{"compound": "gas-phase reaction B(OiPr)3 + HF → BF(OiPr)2 + iPrOH", "method": "transition-state theory on ωB97M-V//PBE0-D3(BJ)", "remark": "not checked against measurements; the barrier from the reactants' complex may be much higher", "log10 of the pseudo-first-order rate constant in s⁻¹ at 100 Pa of co-reactant and 200 °C": -4.4, "log10 of the pseudo-first-order rate constant in s⁻¹ at 100 Pa of co-reactant and 300 °C": -3.1, "log10 of the pseudo-first-order rate constant in s⁻¹ at 100 Pa of co-reactant and 400 °C": -2.3}
{"compound": "gas-phase reaction MoO2F2 + NH3 → MoO2F(NH2) + HF", "method": "transition-state theory on ωB97M(2)//PBE0-D3(BJ)", "remark": "not checked against measurements; the saddle lies below the separated products; the barrier from the reactants' complex may be much higher", "log10 of the pseudo-first-order rate constant in s⁻¹ at 100 Pa of co-reactant and 200 °C": -2.1, "log10 of the pseudo-first-order rate constant in s⁻¹ at 100 Pa of co-reactant and 300 °C": -1.2, "log10 of the pseudo-first-order rate constant in s⁻¹ at 100 Pa of co-reactant and 400 °C": -0.6}
{"compound": "gas-phase reaction BBr3 + NH3 → BBr2(NH2) + HBr", "method": "transition-state theory on PBE0-D3(BJ)", "remark": "not checked against measurements; the barrier from the reactants' complex may be much higher", "log10 of the pseudo-first-order rate constant in s⁻¹ at 100 Pa of co-reactant and 200 °C": 3.6, "log10 of the pseudo-first-order rate constant in s⁻¹ at 100 Pa of co-reactant and 300 °C": 3.4, "log10 of the pseudo-first-order rate constant in s⁻¹ at 100 Pa of co-reactant and 400 °C": 3.2}
{"compound": "gas-phase reaction Rh(OAc)3 + H2 → RhH(OAc)2 + AcOH", "method": "transition-state theory on ωB97M-V//PBE0-D3(BJ)", "remark": "not checked against measurements; oxidative addition wasn't searched", "log10 of the pseudo-first-order rate constant in s⁻¹ at 100 Pa of co-reactant and 200 °C": -3.3, "log10 of the pseudo-first-order rate constant in s⁻¹ at 100 Pa of co-reactant and 300 °C": -1.9, "log10 of the pseudo-first-order rate constant in s⁻¹ at 100 Pa of co-reactant and 400 °C": -0.8}
{"compound": "gas-phase reaction B(NEtMe)3 + NH3 → B(NH2)(NEtMe)2 + HNEtMe", "method": "transition-state theory on ωB97M(2)//PBE0-D3(BJ)", "remark": "not checked against measurements; the barrier from the reactants' complex may be much higher", "log10 of the pseudo-first-order rate constant in s⁻¹ at 100 Pa of co-reactant and 200 °C": -11.6, "log10 of the pseudo-first-order rate constant in s⁻¹ at 100 Pa of co-reactant and 300 °C": -9.1, "log10 of the pseudo-first-order rate constant in s⁻¹ at 100 Pa of co-reactant and 400 °C": -7.4}
{"compound": "gas-phase reaction Si(OEt)4 + H2S → Si(OEt)3(SH) + EtOH", "method": "transition-state theory on PBE0-D3(BJ)", "remark": "not checked against measurements; the barrier from the reactants' complex may be much higher", "log10 of the pseudo-first-order rate constant in s⁻¹ at 100 Pa of co-reactant and 200 °C": -10.8, "log10 of the pseudo-first-order rate constant in s⁻¹ at 100 Pa of co-reactant and 300 °C": -8.6, "log10 of the pseudo-first-order rate constant in s⁻¹ at 100 Pa of co-reactant and 400 °C": -7.0}
{"compound": "gas-phase reaction HfMe4 + H2S → HfMe3(SH) + CH4", "method": "transition-state theory on CCSD(T)//PBE0-D3(BJ)", "remark": "not checked against measurements; the barrier from the reactants' complex may be much higher", "log10 of the pseudo-first-order rate constant in s⁻¹ at 100 Pa of co-reactant and 200 °C": 0.0, "log10 of the pseudo-first-order rate constant in s⁻¹ at 100 Pa of co-reactant and 300 °C": 0.6, "log10 of the pseudo-first-order rate constant in s⁻¹ at 100 Pa of co-reactant and 400 °C": 1.0}
{"compound": "gas-phase reaction AlMeCl2 + H2O → AlCl2(OH) + CH4", "method": "transition-state theory on ωB97M(2)//PBE0-D3(BJ)", "remark": "not checked against measurements; the reactants first form a complex; the barrier from the reactants' complex may be much higher", "log10 of the pseudo-first-order rate constant in s⁻¹ at 100 Pa of co-reactant and 200 °C": 2.8, "log10 of the pseudo-first-order rate constant in s⁻¹ at 100 Pa of co-reactant and 300 °C": 2.7, "log10 of the pseudo-first-order rate constant in s⁻¹ at 100 Pa of co-reactant and 400 °C": 2.7}
{"compound": "gas-phase reaction La(iPr-amd)3 + H2O → La(OH)(iPr-amd)2 + HiPr-amd", "system": "iPr-amd: N,N'-diisopropylacetamidinato", "method": "transition-state theory on r²SCAN-D4//PBE0-D3(BJ)", "remark": "not checked against measurements; the saddle lies below the separated products; the reactants first form a complex; the barrier from the reactants' complex may be much higher; at the collision or kT/h limit", "log10 of the pseudo-first-order rate constant in s⁻¹ at 100 Pa of co-reactant and 300 °C": 6.9}
{"compound": "gas-phase reaction P(OEt)3 + H2O → P(OH)(OEt)2 + EtOH", "method": "transition-state theory on r²SCAN-D4//PBE0-D3(BJ)", "remark": "not checked against measurements; the barrier from the reactants' complex may be much higher", "log10 of the pseudo-first-order rate constant in s⁻¹ at 100 Pa of co-reactant and 200 °C": -13.8, "log10 of the pseudo-first-order rate constant in s⁻¹ at 100 Pa of co-reactant and 300 °C": -11.0, "log10 of the pseudo-first-order rate constant in s⁻¹ at 100 Pa of co-reactant and 400 °C": -9.0}
{"compound": "gas-phase reaction SiH(NMe2)3 + H2O → Si(NMe2)3(OH) + H2", "method": "transition-state theory on ωB97M(2)//PBE0-D3(BJ)", "remark": "not checked against measurements; the barrier from the reactants' complex may be much higher", "log10 of the pseudo-first-order rate constant in s⁻¹ at 100 Pa of co-reactant and 200 °C": -14.8, "log10 of the pseudo-first-order rate constant in s⁻¹ at 100 Pa of co-reactant and 300 °C": -11.9, "log10 of the pseudo-first-order rate constant in s⁻¹ at 100 Pa of co-reactant and 400 °C": -9.8}
{"compound": "gas-phase reaction TeBr2 + H2O → TeBr(OH) + HBr", "method": "transition-state theory on ωB97M-V//PBE0-D3(BJ)", "remark": "not checked against measurements; the barrier from the reactants' complex may be much higher", "log10 of the pseudo-first-order rate constant in s⁻¹ at 100 Pa of co-reactant and 200 °C": -5.5, "log10 of the pseudo-first-order rate constant in s⁻¹ at 100 Pa of co-reactant and 300 °C": -4.1, "log10 of the pseudo-first-order rate constant in s⁻¹ at 100 Pa of co-reactant and 400 °C": -3.1}
{"compound": "gas-phase reaction SiHMe3 + H2O → SiMe3(OH) + H2", "method": "transition-state theory on ωB97M(2)//PBE0-D3(BJ)", "remark": "not checked against measurements; the barrier from the reactants' complex may be much higher", "log10 of the pseudo-first-order rate constant in s⁻¹ at 100 Pa of co-reactant and 200 °C": -15.1, "log10 of the pseudo-first-order rate constant in s⁻¹ at 100 Pa of co-reactant and 300 °C": -12.0, "log10 of the pseudo-first-order rate constant in s⁻¹ at 100 Pa of co-reactant and 400 °C": -9.8}
{"compound": "gas-phase reaction Mo(OtBu)6 + NH3 → Mo(NH2)(OtBu)5 + tBuOH", "method": "transition-state theory on PBE0-D3(BJ)", "remark": "not checked against measurements; the barrier from the reactants' complex may be much higher", "log10 of the pseudo-first-order rate constant in s⁻¹ at 100 Pa of co-reactant and 200 °C": -20.9, "log10 of the pseudo-first-order rate constant in s⁻¹ at 100 Pa of co-reactant and 300 °C": -17.1, "log10 of the pseudo-first-order rate constant in s⁻¹ at 100 Pa of co-reactant and 400 °C": -14.4}
{"compound": "gas-phase reaction CrCp2 + HF → CrCpF + CpH", "method": "transition-state theory on PBE0-D3(BJ)", "remark": "not checked against measurements; a ground state's spin is unsure; the products need a change of spin; the barrier from the reactants' complex may be much higher", "log10 of the pseudo-first-order rate constant in s⁻¹ at 100 Pa of co-reactant and 200 °C": -7.3, "log10 of the pseudo-first-order rate constant in s⁻¹ at 100 Pa of co-reactant and 300 °C": -5.5, "log10 of the pseudo-first-order rate constant in s⁻¹ at 100 Pa of co-reactant and 400 °C": -4.2}
{"compound": "gas-phase reaction W(OtBu)6 + H2O → W(OH)(OtBu)5 + tBuOH", "method": "transition-state theory on ωB97M-V//PBE0-D3(BJ)", "remark": "not checked against measurements; the barrier from the reactants' complex may be much higher", "log10 of the pseudo-first-order rate constant in s⁻¹ at 100 Pa of co-reactant and 200 °C": -16.5, "log10 of the pseudo-first-order rate constant in s⁻¹ at 100 Pa of co-reactant and 300 °C": -13.4, "log10 of the pseudo-first-order rate constant in s⁻¹ at 100 Pa of co-reactant and 400 °C": -11.3}